Calculated properties

With DFT-PBEsol, we obtain for Si2SeS2 in Cc (remark: without LO-TO splitting) an ω_max(Γ) of 562 1/cm.